Task: estimate the rev-vdW-DF2 result for Mo(N(CH3)2)4 adsorbed on Si-terminated tetragonal MoSi2(112) (remark: some starts fell apart, so it may be short-lived).
Answer: change in zero-point energy upon adsorption 0.21 eV, net Bader charge of the adsorbate -0.61 e and ΔΦ upon adsorption (1 adsorbate per 1.65 nm²) -1.21 eV

Task: estimate the rev-vdW-DF2 result for AlH2F adsorbed on Al/Ru-terminated RuAl(110).
Answer: change in zero-point energy upon adsorption 0.02 eV, net Bader charge of the adsorbate 0.54 e, ΔΦ upon adsorption (1 adsorbate per 1.01 nm²) 0.49 eV and highest-frequency harmonic mode of the adsorbate 1771 cm^-1

Task: estimate the rev-vdW-DF2 result for HCHO on aluminum-terminated D0₂₃-structured ZrAl3(110).
Answer: change in zero-point energy upon adsorption 0.07 eV, net Bader charge of the adsorbate -1.48 e, ΔΦ upon adsorption (1 adsorbate per 1.47 nm²) 0.30 eV and highest-frequency harmonic mode of the adsorbate 2905 cm^-1

Q: What does rev-vdW-DF2 give for AlCp adsorbed on Al/Cu-terminated θ-CuAl2(101)?
A: The change in zero-point energy upon adsorption is 0.03 eV, the net Bader charge of the adsorbate is 0.39 e, the ΔΦ upon adsorption (1 adsorbate per 1.41 nm²) is -0.43 eV and the highest-frequency harmonic mode of the adsorbate is 3155 cm^-1.